Computed values

We ran r2SCAN meta-GGA on Cu4SnGe (P-6m2) and found that its mean atomic volume is 14.5 Å³ per atom.